Calculated properties

Al3IrTi (Pm-3m) by r2SCAN => Vzz(Ir) -1.58 ×10²¹ V/m², quadrupole asymmetry parameter for iridium 0.55
Ag5Au (Amm2) by r2SCAN => Vzz(Au) -5.41 ×10²¹ V/m², quadrupole asymmetry parameter for gold 0.10, unsigned quadrupole coupling constant (QCC) of Au 71.6 MHz, Au NQR frequency ν_NQR (highest line) 35.8 MHz
Ca8PtRh2 (Cm) by r2SCAN => Vzz(Pt) 9.12 ×10²¹ V/m², quadrupole asymmetry parameter for platinum 0.53
Cr2IrN (R3m) by r2SCAN => Vzz(Ir) -6.18 ×10²¹ V/m², quadrupole asymmetry parameter for iridium 0.33, unsigned quadrupole coupling constant (QCC) of Ir 122 MHz, Ir NQR frequency ν_NQR (highest line) 62.1 MHz
NiPd6Pt (P4/mmm) by r2SCAN => Vzz(Pt) -3.38 ×10²¹ V/m², quadrupole asymmetry parameter for platinum 0.00
Ga5PtSc (P4/mmm) by r2SCAN => Vzz(Pt) 4.24 ×10²¹ V/m², quadrupole asymmetry parameter for platinum 0.00
AuGe (Fddd) by r2SCAN => Vzz(Au) 9.35 ×10²¹ V/m², quadrupole asymmetry parameter for gold 0.10, unsigned quadrupole coupling constant (QCC) of Au 124 MHz, Au NQR frequency ν_NQR (highest line) 62.0 MHz
Ru3Rh6Pt2 (P-1) by r2SCAN => Vzz(Pt) -0.99 ×10²¹ V/m², quadrupole asymmetry parameter for platinum 0.93
Ca3Ga2Ir (Pnma) by r2SCAN => Vzz(Ir) 13.9 ×10²¹ V/m², quadrupole asymmetry parameter for iridium 0.41, unsigned quadrupole coupling constant (QCC) of Ir 275 MHz, Ir NQR frequency ν_NQR (highest line) 141 MHz
Na4IrO4 (I4/m) by r2SCAN => Vzz(Ir) 54.1 ×10²¹ V/m², quadrupole asymmetry parameter for iridium 0.00
Ca3InPt2 (Immm) by r2SCAN => Vzz(Pt) -14.6 ×10²¹ V/m², quadrupole asymmetry parameter for platinum 0.83
AuCs3Se (P2_1/m) by r2SCAN+rVV10 => Vzz(Au) -26.5 ×10²¹ V/m², quadrupole asymmetry parameter for gold 0.77, unsigned quadrupole coupling constant (QCC) of Au 350 MHz, Au NQR frequency ν_NQR (highest line) 191 MHz
HfIr6Y5 (Cmmm) by r2SCAN => Vzz(Hf) -4.60 ×10²¹ V/m², quadrupole asymmetry parameter for hafnium 0.18, unsigned quadrupole coupling constant (QCC) of Hf 375 MHz, Hf NQR frequency ν_NQR (highest line) 80.1 MHz
HgPdS2 (C2/c) by r2SCAN+rVV10 => Vzz(Hg) -66.0 ×10²¹ V/m², quadrupole asymmetry parameter for mercury 0.07, unsigned quadrupole coupling constant (QCC) of Hg 617 MHz, Hg NQR frequency ν_NQR (highest line) 309 MHz
K2HgTeSe (P21/m) by r2SCAN+rVV10 => Vzz(Hg) 40.9 ×10²¹ V/m², quadrupole asymmetry parameter for mercury 0.57, unsigned quadrupole coupling constant (QCC) of Hg 383 MHz, Hg NQR frequency ν_NQR (highest line) 202 MHz
Au2PdSc8 (C2/m) by r2SCAN => Vzz(Au) -18.6 ×10²¹ V/m², quadrupole asymmetry parameter for gold 0.33
Al4Au4Ba (P4_2/nmc) by r2SCAN => Vzz(Au) -16.7 ×10²¹ V/m², quadrupole asymmetry parameter for gold 0.01
Au4Si2Y (Cmmm) by r2SCAN => Vzz(Si) 0.17 ×10²¹ V/m², quadrupole asymmetry parameter for silicon 0.74
ZnPt2AuO6 (Cmmm) by r2SCAN => Vzz(Au) 33.4 ×10²¹ V/m², quadrupole asymmetry parameter for gold 0.19
Cl2Hg3Te2 (I2_13) by r2SCAN+rVV10 => Vzz(Hg) -50.7 ×10²¹ V/m², quadrupole asymmetry parameter for mercury 0.27, unsigned quadrupole coupling constant (QCC) of Hg 474 MHz, Hg NQR frequency ν_NQR (highest line) 240 MHz
Au2Mg3P4Zn2 (P-3m1) by r2SCAN => Vzz(Au) 49.2 ×10²¹ V/m², quadrupole asymmetry parameter for gold 0.00, unsigned quadrupole coupling constant (QCC) of Au 651 MHz, Au NQR frequency ν_NQR (highest line) 326 MHz
AlIrSi2Sr (I-4m2) by r2SCAN => Vzz(Ir) -4.98 ×10²¹ V/m², quadrupole asymmetry parameter for iridium 0.00
Sc2PtSn (P4/mmm) by r2SCAN => Vzz(Pt) 8.83 ×10²¹ V/m², quadrupole asymmetry parameter for platinum 0.00
AuBa2In4Zn3 (P-4m2) by r2SCAN => Vzz(Au) 1.31 ×10²¹ V/m², quadrupole asymmetry parameter for gold 0.00